When HCHO adsorbed on the (110) facet of Al$_3$Ta with Al as the terminating layer is calculated with detailed balance with unit sticking on r2SCAN+rVV10//rev-vdW-DF2 (remark: the same calculation in rev-vdW-DF2 missed its lab check on binding energies), the log10 of the desorption rate constant in s⁻¹ (200 °C) is -0.3, the log10 of the desorption rate constant in s⁻¹ (300 °C) is 2.8 and the log10 of the desorption rate constant in s⁻¹ (400 °C) is 4.9. We ran detailed balance with unit sticking on r2SCAN+rVV10//rev-vdW-DF2 on AlBr3 adsorbed on Al-terminated γ-TiAl(110) (remark: the same calculation in rev-vdW-DF2 missed its lab check on binding energies; the slab's lower magnetic state isn't used) and found that its log10 of the desorption rate constant in s⁻¹ (200 °C) is -6.2, its log10 of the desorption rate constant in s⁻¹ (300 °C) is -2.3 and its log10 of the desorption rate constant in s⁻¹ (400 °C) is 0.5. When AlH$_2$Cl_ads on tungsten (110) is calculated with detailed balance with unit sticking on RPBE//rev-vdW-DF2 (remark: the same calculation in rev-vdW-DF2 missed its lab check on binding energies; some starts fell apart, so it may be short-lived), the log10 of the desorption rate constant in s⁻¹ (200 °C) is -13.4, the log10 of the desorption rate constant in s⁻¹ (300 °C) is -8.2 and the log10 of the desorption rate constant in s⁻¹ (400 °C) is -4.6. When molecularly adsorbed H(acac) on Ru(10-11) (Hacac: acetylacetone (enol)) is calculated with detailed balance with unit sticking on optB88-vdW//rev-vdW-DF2 (remark: the same calculation in rev-vdW-DF2 missed its lab check on binding energies), the log10 of the desorption rate constant in s⁻¹ (200 °C) is -2.4, the log10 of the desorption rate constant in s⁻¹ (300 °C) is 1.4 and the log10 of the desorption rate constant in s⁻¹ (400 °C) is 4.1. When the SiCl$_2$F$_2$ adsorbate on a Si/Ti-terminated (131) slab of C54-type TiSi$_2$ (bulk axes a < b < c) is calculated with detailed balance with unit sticking on r2SCAN+rVV10//rev-vdW-DF2 (remark: the same calculation in rev-vdW-DF2 missed its lab check on binding energies), the log10 of the desorption rate constant in s⁻¹ (200 °C) is 8.8, the log10 of the desorption rate constant in s⁻¹ (300 °C) is 10.0 and the log10 of the desorption rate constant in s⁻¹ (400 °C) is 10.9. We ran detailed balance with unit sticking on rev-vdW-DF2 on single-atom Cl adsorbate on the Mo(321) facet (remark: this method missed its lab check on binding energies) and found that its log10 of the desorption rate constant in s⁻¹ (200 °C) is -35.3, its log10 of the desorption rate constant in s⁻¹ (300 °C) is -26.7 and its log10 of the desorption rate constant in s⁻¹ (400 °C) is -20.6. We ran detailed balance with unit sticking on rev-vdW-DF2 on SiCl$_4$* on tetragonal MoSi$_2$(110) (Mo/Si termination) (remark: this method missed its lab check on binding energies) and found that its log10 of the desorption rate constant in s⁻¹ (200 °C) is -3.0, its log10 of the desorption rate constant in s⁻¹ (300 °C) is 0.2 and its log10 of the desorption rate constant in s⁻¹ (400 °C) is 2.4. We ran detailed balance with unit sticking on optB88-vdW//rev-vdW-DF2 on HiPr-amd adsorbed on Co(0001) (HiPr-amd: N,N'-diisopropylacetamidine) (remark: the same calculation in rev-vdW-DF2 missed its lab check on binding energies) and found that its log10 of the desorption rate constant in s⁻¹ (200 °C) is 4.3, its log10 of the desorption rate constant in s⁻¹ (300 °C) is 7.1 and its log10 of the desorption rate constant in s⁻¹ (400 °C) is 9.1. We ran detailed balance with unit sticking on r2SCAN+rVV10//rev-vdW-DF2 on the cyclo[CH$_2$CH$_2$CH$_2$CH$_2$CH$_2$CH$_2$] ring on Si-terminated WSi$_2$(112) (tetragonal phase) (remark: the same calculation in rev-vdW-DF2 missed its lab check on binding energies) and found that its log10 of the desorption rate constant in s⁻¹ (200 °C) is 10.8, its log10 of the desorption rate constant in s⁻¹ (300 °C) is 11.5 and its log10 of the desorption rate constant in s⁻¹ (400 °C) is 11.9. When the Al(CH$_3$CH(CH$_2$)CH$_3$)2Br surface species on the (Al,Sc)-terminated Al$_3$Sc(111) facet is calculated with detailed balance with unit sticking on optB88-vdW//rev-vdW-DF2 (remark: the same calculation in rev-vdW-DF2 missed its lab check on binding energies), the log10 of the desorption rate constant in s⁻¹ (200 °C) is -2.4, the log10 of the desorption rate constant in s⁻¹ (300 °C) is 1.3 and the log10 of the desorption rate constant in s⁻¹ (400 °C) is 3.9. When AlCp adsorbed on Al/Co-terminated CoAl(110) is calculated with detailed balance with unit sticking on r2SCAN+rVV10//rev-vdW-DF2 (remark: the same calculation in rev-vdW-DF2 missed its lab check on binding energies; the slab's lower magnetic state isn't used), the log10 of the desorption rate constant in s⁻¹ (200 °C) is -20.1, the log10 of the desorption rate constant in s⁻¹ (300 °C) is -13.8 and the log10 of the desorption rate constant in s⁻¹ (400 °C) is -9.4. We ran detailed balance with unit sticking on rev-vdW-DF2 on Ir(C2H4)2Cp adsorbed on Ir(211) (remark: this method missed its lab check on binding energies; some starts fell apart, so it may be short-lived) and found that its log10 of the desorption rate constant in s⁻¹ (200 °C) is -19.5, its log10 of the desorption rate constant in s⁻¹ (300 °C) is -12.6 and its log10 of the desorption rate constant in s⁻¹ (400 °C) is -7.7.